With r2SCAN+U+rVV10 shifted to the HSE06 gap, we obtain for LiVH4P4O14 (P-1) a n (λ = 589 nm, E at 29° to b) of 1.58, a principal refractive index at 589 nm (axis close to the bc-plane normal) of 1.64 and a n(589 nm) at 31° from c of 1.65.